Crystal & Symmetry & Case & Theory & Net moment [μB/atom] \\
\hline
V$_3$Fe$_3$Co$_2$ & P$\bar{4}$m2 & -0.5% biaxial strain in the (001) plane & DFT-PBEsol & 1.02 \\